According to HISS, the (100) face of Fe4Ni5 (I4/mmm) (11.3 Å thick film) has a calculated band gap of 0.00 eV.
At the vdW-DF3-opt1 level, the (110) face of HfPd5In4 (P4/mmm) (9.4 Å thick film) shows a calculated band gap of 0.00 eV.
According to r2SCAN+SOC, a neutral Zr interstitial in Pt3ZrTeSe7 (P3m1) (36-atom cell) has a density of states within about 0.4 eV of the Fermi level of 0.366 states/eV per atom.
At the PBEsol level, MgAgCu (P4/nmm) shows a calculated band gap of 0.00 eV.